Simulation summary

Co1 O2 [#62] was studied in r2SCAN+rVV10, where its maximum local moment m_max equals 0.60 Bohr magnetons, its magnetization equals 0.00 T, its magnitude of the spin polarisation of the Fermi-level density of states equals 0.0 % and its energy by which FM order is favored over the best competing order equals -17 meV per magnetic atom.